Within r²SCAN, RuY<sub>6</sub>Se<sub>5</sub> (C2/m, #12) is found to have a mean net atomic charge of Y from Bader analysis of 1.71 e, a mean net atomic charge of Ru from Bader analysis of -2.75 e and a mean net atomic charge of Se from Bader analysis of -1.50 e.
ZnC4O4·2H2O (C2/c) was studied in r²SCAN, where its mean net atomic charge of Zn from Bader analysis equals 1.47 e, its mean net atomic charge of H from Bader analysis equals 0.64 e, its mean net atomic charge of C from Bader analysis equals 0.86 e and its mean net atomic charge of O from Bader analysis equals -1.24 e.
Within r²SCAN, Hg<sub>2</sub>Ce (P6/mmm, #191) is found to have a mean net atomic charge of Ce from Bader analysis of 1.33 e and a mean net atomic charge of Hg from Bader analysis of -0.66 e.
HfAuZn3 (Pnma) was studied in r²SCAN, where its mean net atomic charge of Hf from Bader analysis equals 1.07 e, its mean net atomic charge of Au from Bader analysis equals -1.06 e and its mean net atomic charge of Zn from Bader analysis equals 0.00 e.